Simulation summary

Experiment gives Cu2Se (phase not stated) a density of 6.84 g/cm³ (294 K). With PBEsol, we obtain for Cu2Se [P-3m1] a density ρ of 7.05 g cm⁻³, an E_compound − E_competing phases of 49 meV per atom and a total DOS at the Fermi energy of 0.06 per eV per atom.

In the lab, HgGa2S4 (I-4) shows a density of 5 g/cm³ (defect chalcopyrite). With r2SCAN, we obtain for defect chalcopyrite mercury gallium sulfide a density ρ of 4.86 g cm⁻³, an E_compound − E_competing phases of -27 meV per atom and an atomization energy per atom of 3.22 eV/atom.

With r2SCAN, we obtain for InAlCl4 [I41/a] a density ρ of 2.67 g cm⁻³, an E_compound − E_competing phases of 13 meV per atom and an atomization energy per atom of 3.42 eV/atom.

Calculations on Sr2GaV2O9 [P21/m] with r2SCAN+U yield a density ρ of 4.36 g cm⁻³ and an E_compound − E_competing phases of 80 meV per atom.

With r2SCAN, we obtain for Cs4Ta3VN8 [#81] a density ρ of 6.23 g cm⁻³, an E_compound − E_competing phases of 10 meV per atom and an atomization energy per atom of 5.43 eV/atom.

With r2SCAN+rVV10, we obtain for Cs3Ga2AsSe3 [#62] a density ρ of 4.59 g cm⁻³, an E_compound − E_competing phases of 63 meV per atom and an atomization energy per atom of 3.23 eV/atom.

Calculations on PbSbF7 [#2] with r2SCAN yield a density ρ of 5.53 g cm⁻³, an E_compound − E_competing phases of 8 meV per atom and an atomization energy per atom of 3.84 eV/atom.

With r2SCAN, we obtain for LuBiMg2O6 [P-1] a density ρ of 6.87 g cm⁻³, an E_compound − E_competing phases of 51 meV per atom and an atomization energy per atom of 5.15 eV/atom.

Calculations on double perovskite Ba2MgTeO6 with r2SCAN yield a density ρ of 6.44 g cm⁻³, an E_compound − E_competing phases of -77 meV per atom and an atomization energy per atom of 5.03 eV/atom.

Calculations on KSc27As24Te6 [#157] with r2SCAN+rVV10 yield a density ρ of 4.77 g cm⁻³, an E_compound − E_competing phases of 25 meV per atom, an atomization energy per atom of 5.04 eV/atom and a total DOS at the Fermi energy of 0.15 per eV per atom.

Experiment gives HgF2 (Fm-3m) a cohesive energy of 2.25 eV per atom (heats of formation). With r2SCAN+rVV10, we obtain for HgF2 [Fm-3m] a density ρ of 9.42 g cm⁻³, an E_compound − E_competing phases of 8 meV per atom and an atomization energy per atom of 2.49 eV/atom.

With r2SCAN, we obtain for La2RuSi3 [#69] a density ρ of 5.88 g cm⁻³, an E_compound − E_competing phases of 85 meV per atom, an atomization energy per atom of 5.46 eV/atom and a total DOS at the Fermi energy of 0.71 per eV per atom.

With PBEsol, we obtain for Ti2Ga5Ge [P-4m2] a density ρ of 7.06 g cm⁻³, an E_compound − E_competing phases of 6 meV per atom and a total DOS at the Fermi energy of 0.24 per eV per atom.

Calculations on Bi2ZrO4Se [P4/mmm] with r2SCAN yield a density ρ of 8.73 g cm⁻³, an E_compound − E_competing phases of 61 meV per atom and an atomization energy per atom of 5.02 eV/atom.

With r2SCAN, we obtain for FeNiP6 [#12] a density ρ of 4.32 g cm⁻³, an E_compound − E_competing phases of -22 meV per atom, an atomization energy per atom of 4.11 eV/atom and a total DOS at the Fermi energy of 0.04 per eV per atom.

With r2SCAN+rVV10, we obtain for Na3Sr2GaAs2Te2 [#72] a density ρ of 4.14 g cm⁻³, an E_compound − E_competing phases of 61 meV per atom and an atomization energy per atom of 3.26 eV/atom.